DFT results

Crystal  System  Theory  Remark  Result
bare (111) face of copper  inhibitor layer of imidazole (bound by imidazole → C3H3N2* + ½ H2), 1.48 nm² surface unit cell  rev-vdW-DF2//r2SCAN+rVV10  r2SCAN+rVV10 missed its lab check on layers' densities and losses  ΔE per molecule added, θ = 0 → 0.7 nm⁻² -0.48 eV; ΔE per molecule added, θ = 0.7 → 1.3 nm⁻² -0.41 eV; ΔE per molecule added, θ = 1.3 → 2 nm⁻² -0.44 eV; ΔE per molecule added, θ = 2 → 2.7 nm⁻² -0.27 eV; ΔE per molecule added, θ = 2.7 → 3.4 nm⁻² -0.44 eV; ΔE per molecule added, θ = 3.4 → 4 nm⁻² -0.32 eV
amorphous MoO3 with 4.1 OH per nm² (a model of molybdenum's native oxide)  inhibitor layer of acetic acid (bound by AcOH + OH* → C2H3O2* + H2O), 1.46 nm² cell  ωB97M-V//r2SCAN+rVV10  r2SCAN+rVV10 missed its lab check on layers' densities and losses; one patch of a glass that a learned potential made  ΔE per molecule added, θ = 0 → 0.7 nm⁻² -0.06 eV; ΔE per molecule added, θ = 0.7 → 1.4 nm⁻² -0.14 eV; ΔE per molecule added, θ = 1.4 → 2 nm⁻² 0.42 eV; ΔE per molecule added, θ = 2 → 2.7 nm⁻² 0.30 eV; ΔE per molecule added, θ = 2.7 → 3.4 nm⁻² -0.07 eV
bare (110) face of molybdenum  inhibitor layer of HCOOH (bound by HCOOH → CHO2* + ½ H2), 1.54 nm² surface unit cell  rev-vdW-DF2//r2SCAN+rVV10  r2SCAN+rVV10 missed its lab check on layers' densities and losses  ΔE per molecule added, θ = 0 → 0.7 nm⁻² -2.19 eV; ΔE per molecule added, θ = 0.7 → 1.3 nm⁻² -2.24 eV; ΔE per molecule added, θ = 1.3 → 2 nm⁻² -2.10 eV; ΔE per molecule added, θ = 2 → 2.6 nm⁻² -2.22 eV; ΔE per molecule added, θ = 2.6 → 3.9 nm⁻² -2.03 eV; ΔE per molecule added, θ = 3.9 → 5.2 nm⁻² -1.99 eV
methylated amorphous SiO2 with 2.8 Si-CH3/nm² and 1.4 OH/nm² (model of SiOCH)  inhibitor layer of HCOOH (bound by HCOOH + OH* → CHO2* + H2O), 1.45 nm² surface unit cell  rev-vdW-DF2//r2SCAN+rVV10  r2SCAN+rVV10 missed its lab check on layers' densities and losses; one patch of a glass that a learned potential made; the slab may have a lower form  ΔE per molecule added, θ = 0 → 0.7 nm⁻² 0.12 eV
Ru(0001) (clean surface)  ordered monolayer of the sulfonic acid C4H10O3S (R-SO3H → RSO3* + ½ H2, R = butyl)  BEEF-vdW on rev-vdW-DF2 geometries  not checked against measurements; a small difference, which magnifies errors  differential reaction energy per molecule from 3.17 to 3.97 molecules/nm² (negative = favorable) -1.7 eV; differential reaction energy per molecule from 3.97 to 4.54 molecules/nm² (negative = favorable) -1.2 eV
unmodified HfO2(-111) in the monoclinic phase  ordered monolayer of the phosphonic acid C12H27O3P (R-PO(OH)2 → RPO3H* + H*, R = dodecyl, H* on a surface anion)  optB88-vdW on rev-vdW-DF2 geometries  not checked against measurements; a small difference, which magnifies errors; at one density or more, a proton has passed between the heads, so the equation gives their average form; at one density or more, protons moved, so the layer isn't quite the equation's product  differential reaction energy per molecule from 2.29 to 4.58 molecules/nm² (negative = favorable) -3.2 eV
unmodified TiN (100) surface  ordered monolayer of the phosphonic acid C18H39O3P (R-PO(OH)2 → RPO3* + H2, R = octadecyl)  BEEF-vdW on rev-vdW-DF2 geometries  not checked against measurements; a small difference, which magnifies errors  differential reaction energy per molecule from 3.20 to 3.74 molecules/nm² (negative = favorable) -0.9 eV
bare monoclinic ZrO2(-111)  ordered monolayer of the carboxylic acid C11H5F17O2 (R-COOH → RCOO* + H*, R = 1H,1H,2H,2H-perfluorodecyl, H* on a surface anion)  rev-vdW-DF2  not checked against measurements; a small difference, which magnifies errors  differential reaction energy per molecule from 2.25 to 3.38 molecules/nm² (negative = favorable) -2.3 eV
amorphous Al2O3 surface with 7.2 F atoms per nm²  inhibitor layer of (dimethylamino)trimethylsilane (bound by SiMe3(NMe2) → SiMe3(NMe2)*), 1.11 nm² surface unit cell  optB88-vdW//r2SCAN+rVV10  r2SCAN+rVV10 missed its lab check on layers' densities and losses; one more molecule would fit; one patch of a glass that a learned potential made; the slab has a lower form  ΔE per molecule added, θ = 0 → 0.9 nm⁻² -2.03 eV; ΔE per molecule added, θ = 0.9 → 1.8 nm⁻² -0.78 eV
W(110) (clean surface)  ordered monolayer of the sulfonic acid C10H5F17O3S (R-SO3H → RSO3* + ½ H2, R = 1H,1H,2H,2H-perfluorodecyl)  BEEF-vdW on rev-vdW-DF2 geometries  not checked against measurements; a small difference, which magnifies errors  differential reaction energy per molecule from 2.36 to 2.83 molecules/nm² (negative = favorable) -3.1 eV; differential reaction energy per molecule from 2.83 to 3.54 molecules/nm² (negative = favorable) -2.7 eV
bare wurtzite ZnO(10-10)  ordered monolayer of the phosphonic acid C7H9O3P (R-PO(OH)2 → RPO3H* + H*, R = benzyl, H* on a surface anion)  optB88-vdW on rev-vdW-DF2 geometries  not checked against measurements; a small difference, which magnifies errors; at one density or more, protons moved, so the layer isn't quite the equation's product  differential reaction energy per molecule from 2.39 to 2.98 molecules/nm² (negative = favorable) -3.0 eV; differential reaction energy per molecule from 2.98 to 3.98 molecules/nm² (negative = favorable) -2.5 eV
non-crystalline TiO2 with 4.1 surface OH groups per square nanometer  inhibitor layer of 3-hexyne (bound by hexyne + H* → C6H11*), 1.46 nm² surface unit cell  HSE06-D3(BJ)//r2SCAN+rVV10  r2SCAN+rVV10 missed its lab check on layers' densities and losses; one patch of a glass that a learned potential made; sensitive to the site  ΔE per molecule added, θ = 0 → 0.7 nm⁻² -2.12 eV; ΔE per molecule added, θ = 0.7 → 1.4 nm⁻² -1.81 eV; ΔE per molecule added, θ = 1.4 → 2 nm⁻² -1.88 eV; ΔE per molecule added, θ = 2 → 2.7 nm⁻² -1.55 eV; ΔE per molecule added, θ = 2.7 → 3.4 nm⁻² -1.28 eV